Crystal  Case  Method  Remark  Core-level Zn 2p binding-energy shift (relative to its element's mean in the defect-free film, lowest of 30 sites where that is Zn) [eV]  Core-level Zn 2p binding-energy shift (relative to its element's mean in the defect-free film, highest of 30 sites where that is Zn) [eV]  Core-level Zn 2p binding-energy shift (relative to its element's mean in the defect-free film, mean over the 18 sites where it's bonded to 3 O and 1 H) [eV]  Core-level Zn 2p binding-energy shift (relative to its element's mean in the defect-free film, mean over the 12 sites where it's bonded to 4 O and 1 H) [eV]
amorphous InGaZnO4  nearest metal to an H on metal at interstitial H (charge -1)  r2SCAN ΔSCF  not checked against measurements; a learned potential made the glass; without the cell's charged background, about 0.2 eV higher per unit of positive charge; some sites include a lasting rearrangement of the glass; most sites probably have a lower form  -0.56  0.52  0.03  -0.15